Calculated properties

crystal, symmetry, system, functional, remark, result
amorphous HfO2 on amorphous SiO2, -, Si atom (bonded to 3 O at 1.58 to 1.62 Å and 1 F at 1.63 Å; bonded to the added F; 1.4 Å into the amorphous SiO2 from the interface) at an O vacancy with added F (charge +1; 0.1 Å into the amorphous HfO2 from the interface) in a stack, HSE06 ΔSCF, atoms' shifts narrowly missed their lab check; one small model of the interface; the frozen core made Si's shifts 12% too large in test molecules, Si 2p binding energy shift relative to the average inside the defect-free amorphous SiO2 1.37 eV
Rh(211) surface step from RhO(acac)* to Rh(acac)* + O*, -, acac: acetylacetonate, harmonic transition-state theory on rev-vdW-DF2, this method missed its lab check on barriers, lg(k_fwd/s⁻¹) at 200 °C 7.8; lg(k_fwd/s⁻¹) at 300 °C 8.7; lg(k_fwd/s⁻¹) at 400 °C 9.3; base-10 logarithm of the per-site reverse rate constant in s⁻¹ at 300 °C and unit coverages 8.8
bare TiN(100) slab, -, "reaction [Cl]* + Ru(EtCp)2 → EtCp* + [Cl]Ru(EtCp) (Ru(EtCp)2 = bis(ethylcyclopentadienyl)ruthenium) at a full inhibitor layer of dichlorodimethylsilane (bound by SiMe2Cl2 → SiC2H6Cl* + Cl*; 1.7 per nm²), less one molecule per cell,, 1.78 nm² periodic slab, gas held at 10 Pa", transition-state theory on rev-vdW-DF2//r²SCAN+rVV10, not checked against measurements; with estimated vibrations, "base-10 logarithm of the per-site net rate in s⁻¹ at 150 °C, assuming no competing reactions -28.8; base-10 logarithm of the per-site net rate in s⁻¹ at 250 °C, assuming no competing reactions -22.7; base-10 logarithm of the per-site net rate in s⁻¹ at 350 °C, assuming no competing reactions -18.7"
amorphous InGaZnO4 quenched at 270 K/ps, -, "O atom (neighbours Ga at 1.89 Å (which has 4 O), Zn at 2.00 Å (3 O), In at 2.10 Å (6 O); 3.55 Å from the defect) at an O vacancy holding one H (charge -1; as H on metal; the missing O was bonded to 2 In and 2 Zn; nearest metals Zn at 1.8 Å, In at 2.1 Å, Zn at 2.1 Å, In at 2.4 Å and Ga at 3.3 Å)", DFT (r2SCAN), "not checked against measurements; a learned potential made the glass; it may ionize in a larger cell; metals trap two of the electrons, and in HSE06 such forms are almost never as stable as charge +1; without the cell's charged background, about 0.2 eV higher per unit of positive charge; with the core hole its sign may differ", "initial-state chemical shift of the O 1s binding energy from its mean in the defect-free film -0.69 eV; O 1s binding energy shift without final-state effects, relative to the same atom in the absence of the defect -0.52 eV"
monoclinic HfO2, P21/c, "interstitial Cu, charge +2, spin 1/2, about Ci symmetry, nucleus: Cu with 4 O at 1.90 to 1.91 Å and 2 Hf at 2.55 Å, part of the defect and with the most spin", PBEsol on HSE06 geometries, "transition-metal guests' couplings missed their lab check; much of the isotropic part may be the PAW potential's error; the orbital term is left out, and may be large", isotropic ⁶³Cu HFCC -239 MHz
H_i in the interfacial region of SiO2 on Si(110), -, "0.0 Å into the Si from interface 2, bonded to 1 O at charge +1, bonded to 1 Si at charge -1, Fermi level at the VBM of Si, against H2 molecules", hybrid DFT (HSE06), one site in one model; not checked against measurements, "ΔEf, charge state 0 1.48 eV; ΔEf, charge state -1 2.04 eV"
amorphous TiO2 with 4.1 OH per nm², -, "reaction O-H* + TiCl4 → O-TiCl3* + HCl, 1.46 nm² cell", rev-vdW-DF2//r²SCAN+rVV10, r2SCAN+rVV10 missed its lab check on barriers; a higher saddle may lie on the way; one patch of a glass that a learned potential made, ΔE‡ relative to the separated reactants -0.80 eV
rutile (001) TiO2/GeO2 SL, -, "2 + 1 cation planes per period, relaxed to zero stress, P21/c, axes of the ideal rutile cell chosen so that a ≤ b", PBEsol on r²SCAN+rVV10 geometries, this method missed its lab check, electronic dielectric constant along a 6.26; high-frequency dielectric constant along b 6.28; optical dielectric constant along the c axis 7.36
cyclo[C(C(C)(CH))CHCHCCHCH] adsorbed on Ru(10-11), -, -, r²SCAN+rVV10//rev-vdW-DF2, the same calculation in rev-vdW-DF2 missed its lab check, energy of formation from CH4(g) and H2(g) 9.04 eV
electron-induced dipolar dissociation of gaseous PtBr(CO)2 into Br⁻ and Pt(CO)2⁺, -, -, PBE0-D3(BJ)//ωB97X-D3(BJ), not checked against measurements, reaction threshold energy from thermochemistry at 0 K 7.47 eV
"Al-substituted rutile TiO2 (8-f.u. supercell, 2 Al_Ti, 1 oxygen vacancy)", -, "lowest-energy arrangement considered, 0% biaxial epitaxial strain, (110) film, space group Cm, No. 8, ideal rutile axes ordered a ≤ b", PBEsol on r²SCAN+rVV10 geometries, not checked against measurements, mean Born effective charge Z*aa of Al 3.45 e; average Al Born charge Z* parallel to b 3.45 e; average Born effective charge of Al along the c axis 3.51 e; mean Born effective charge Z*aa of Ti 5.19 e; average Ti Born charge Z* parallel to b 5.19 e; average Born effective charge of Ti along the c axis 6.38 e
gas-phase dissociative electron attachment e⁻ + Ag(PMe3) → Ag⁻ + PMe3, -, -, CCSD(T)//ωB97X-D3(BJ), not checked against measurements, reaction threshold energy from thermochemistry at 0 K -0.76 eV